Computed values

At the MACE-MPA-0 (machine-learned potential) level, the (111) surface of Y6Al2O (Fm-3m) (10.9 Å film) shows an E_surf of 1.11 J m-2.